TlCuSe (P4/nmm), sheet, 2 layers by HSE => E_vac − E_CBM 2.43 eV
scandium aluminate, (010) film, ~8 Å thick, indexed on the ordered crystal's axes by HSE => E_vac − E_CBM 1.49 eV
Rb2MgHF3, (100) film, about 10 Å thick ({100} on the underlying tetragonal axes), with Cs for the outermost Rb by r²SCAN => E_vac − E_CBM 0.38 eV
(112̄0) rhombohedral ordered Cd₀.₂₅Hg₀.₇₅S₀.₅Te₀.₅ surface (R3m, no. 160), film 4.4 angstroms in thickness by HSE => E_vac − E_CBM 3.69 eV
(101̄1) hexagonal strontia surface (P6₃/mmc, no. 194), film 14.9 angstroms in thickness by rMS-RPBEl => E_vac − E_CBM 1.95 eV; vs experiment: SrO (Fm-3m): electron affinity = 1 eV
(110) monoclinic KLiZnTe₂ surface (C2/m, no. 12), film 8.3 angstroms in thickness by TASK => E_vac − E_CBM 1.30 eV
(100) monoclinic Ge₅Si surface (P2₁/m, no. 11), 13.8 Å layer with hydrogen surface passivation by MS1 => E_vac − E_CBM 3.51 eV
Ga₃PAs₂, (010) film, ~10 Å slab cut parallel to {10-10} of the hexagonal parent structure, with Sb occupying the outermost As sites by TASK => E_vac − E_CBM 3.31 eV
silicon carbide, phosphorus-for-silicon substitution in a sheet, 4.17% P-doped by WC => E_vac − E_CBM 2.85 eV
(001) tetragonal tin(II) sulfide surface (P4/nmm, no. 129), film 11.5 angstroms in thickness by r²SCAN => E_vac − E_CBM 3.42 eV; vs experiment: SnS (Pnma): electron affinity = 3.65 eV (single crystal, 300 K, XPS and IPES)
(100) tetragonal ordered Mg₀.₂Cd₀.₄Hg₀.₄Se surface (I4̄m2, no. 119), film 8.6 angstroms in thickness by rSCAN => E_vac − E_CBM 4.58 eV
BaSn2Te3 (Pmc21), (110) surface, 8.2 Å film by LDA => E_vac − E_CBM 3.36 eV
La2ZnVO6 (R-3), (11-20) surface, 8.4 Å film by HSE => E_vac − E_CBM 2.68 eV
Tl2CrF6 (P-3m1), (10-11) surface, 10.4 Å film by r²SCAN => E_vac − E_CBM 6.73 eV
Ga₃TeSeS, sheet by HSE (remark: doubtful) => E_vac − E_CBM 3.48 eV
monoclinic gold monoiodide (C2/m, no. 12), sheet, 1-layer by sX-LDA => E_vac − E_CBM 3.24 eV
BaAuBiSe3 (P21/m), (010) surface, 6.4 Å film by SCAN+rVV10 (remark: doubtful: the cells may differ in a second way, such as a distortion that only some of them made, so their differences needn't come from the stated change) => E_vac − E_CBM 3.53 eV
(001) triclinic H₂InPO₅ surface (P1̄, no. 2), film 13.0 angstroms in thickness by rMS-RPBEl => E_vac − E_CBM 3.32 eV
In2AlAs3 (Cmc21), (110) surface, 12.4 Å film by r²SCAN => E_vac − E_CBM 3.92 eV
CuGeSiP₃, (010) film, thickness ≈ 8 Å, indices referred to the ordered cell, As substituted for the outermost P by LDA => E_vac − E_CBM 5.17 eV
(100) orthorhombic La₂TaN₃O surface (Immm, no. 71), film 7.9 angstroms in thickness by r2SCAN+rVV10 => E_vac − E_CBM 1.70 eV
(010) orthorhombic BaO₃ surface (Aea2, no. 41), film 14.3 angstroms in thickness by HSE => E_vac − E_CBM 0.98 eV
Sr₂BiI, (11-20) film, thickness ≈ 10 Å, indices referred to the ordered cell, P substituted for the outermost Bi by HSE => E_vac − E_CBM 1.99 eV
(100) monoclinic ordered In₀.₄Al₀.₆N surface (C2, no. 5), film 14.6 angstroms in thickness by HSE => E_vac − E_CBM 2.89 eV